Simulation summary

second intermediate in the aqueous cleavage of the Si-N bond of Si(SiH3)(NH2)2-NHSiH3 (a cluster model of silicon-rich nitride) by HF2⁻, 3 further explicit waters, etchant at 1 mol/L, associative path; at this point: adduct | B3LYP-D4/C-PCM | Si–N_LG distance (LG: leaving group) 1.848 Å
pair of neutral Cr and Tl atoms in vacuum, lowest electronic state found, relative to the separate atoms | scalar-relativistic PBE0 (remark: not checked against measurements) | two-body interaction energy at 0.7 Å separation 769.8 eV | two-body interaction energy at 0.8 Å separation 454.6 eV | two-body interaction energy at 0.9 Å separation 281.6 eV
a shorted capacitor of tetragonal (P4mm) KNbO3 (001) between Ni-ended NiAl(001) electrodes, 17 cation planes thick, ending in KO, CsCl-type NiAl strained to fit the film, abrupt single-domain model | RPBE on r²SCAN+rVV10 geometries (remark: not checked against measurements; a band edge is near the Fermi level in r2SCAN+rVV10, so carriers may spill into the film) | out-of-plane electric field in the film (negative when opposite to the polarization) -2.4 MV/cm
3C-SiC (F-43m) with Sn on 3.7% of the C sites (1.8×10²¹ cm⁻³), periodic array of neutral dopants, at the undoped r2SCAN lattice, no spin-orbit coupling | LAK on r²SCAN geometries (remark: not checked against measurements; the valence band edge is ill-defined) | calculated mean energy of the Sn p level in the gap (above the valence band edge) 0.90 eV | calculated bottom of the Sn p level in the gap (above the valence band edge) -0.08 eV | calculated top of the Sn p level in the gap (above the valence band edge) 1.54 eV | electron occupancy of the Sn p-derived defect level in the gap 100 % | share on Sn of the Sn p level in the gap 35 %